Calculated properties

r2SCAN+rVV10 with HSE06 band edges run on rhombohedral GeTe(11-20) grown on monoclinic TiS3(001) finished: valence-band offset (film minus the substrate) = 0.79 eV, conduction-band offset (film minus the substrate) = 0.41 eV
r2SCAN+rVV10 with HSE06 band edges run on Pnma GeSe(100) on R-3m RbYS2(11-20) finished: valence-band offset (film minus the substrate) = 1.43 eV, conduction-band offset (film minus the substrate) = -0.46 eV